Crystal & Space group & Functional & Result \\
\hline
Ni₁₂Mn₃Si & No. 123 & r2SCAN meta-GGA & smallest nickel–nickel separation d_min 2.43 Å; minimum Ni–Si interatomic distance 2.43 Å; minimum Mn–Ni interatomic distance 2.50 Å \\
Bi2CrO6 & P42/mnm & r2SCAN meta-GGA & net magnetization 0.00 μ_B/atom \\